With BLYP, we obtain for BaLuO6I [P312] (remark: doubtful) a harmonic mean of the directional hole effective masses of 5.834 m_e.